Computed values

Task: estimate the DFT (PBEsol) result for K3F2Br (space group Immm) (+4.5% uniaxial strain along [100]).
Answer: frequency of the lowest Γ-point optical mode (negative values denote imaginary frequencies) 44.10 cm-1, ε∞ (isotropic average) 2.250 and polarization-averaged long-wavelength refractive index 1.500

Task: estimate the SevenNet-l3i5 (machine-learned potential) result for Cu2ZnGeTe4 (space group I-4).
Answer: frequency of the lowest Γ-point optical mode (negative values denote imaginary frequencies) 51.16 cm-1

Task: estimate the r2SCAN meta-GGA result for VMn3Sn2C2 (space group P3m1) (on the lattice of VMn3Ga2C2).
Answer: frequency of the lowest Γ-point optical mode (negative values denote imaginary frequencies) 85.57 cm-1

Task: estimate the Stillinger-Weber (force field) result for tetragonal Zn₅Se₄Te (space group I4̄m2).
Answer: frequency of the lowest Γ-point optical mode (negative values denote imaginary frequencies) 53.58 cm-1

Q: What does MACE-MPA-0 (machine-learned potential) give for tetragonal CrCoPd₂ (space group P4/mmm)?
A: The frequency of the lowest Γ-point optical mode (negative values denote imaginary frequencies) is 111.2 cm-1.

Q: What does HSE06 hybrid DFT give for rhombohedral La₂Ni₃Ge (space group R3̄m) (remark: doubtful: it relaxed to a cell whose proportions differ from the given one's by over 8%)?
A: The frequency of the lowest Γ-point optical mode (negative values denote imaginary frequencies) is 13.57 cm-1.

Task: estimate the r2SCAN+D3(BJ)-ATM result for rhombohedral Ba₂LaTaO₆ (space group R3̄) (-3% biaxial strain in the (0001) plane, other dimensions held).
Answer: frequency of the lowest Γ-point optical mode (negative values denote imaginary frequencies) -63.83 cm-1, ε∞ (isotropic average) 4.364, polarization-averaged long-wavelength refractive index 2.089 and double refraction (ne − no) -0.028

Task: estimate the HSE06+D3 result for rhombohedral PdO₂ (space group R3̄m).
Answer: frequency of the lowest Γ-point optical mode (negative values denote imaginary frequencies) 543.7 cm-1